Crystal & Symmetry & Theory & Remark & Result \\
\hline
Cs₂Ca₂H₂Cl₃F & #69 & DFT-r2SCAN & - & hole mass (harmonic mean over directions) 1.110 m_e; shear modulus (Hill average) 18.50 GPa; Young's modulus (Hill average) 45.97 GPa; Poisson's ratio (Hill average) 0.243; longitudinal speed of sound in a polycrystal 4.199 km/s; transverse speed of sound in a polycrystal 2.448 km/s \\
Zn₃S₂Te & #44 & r2SCAN+SOC & doubtful & hole mass (harmonic mean over directions) 0.319 m_e \\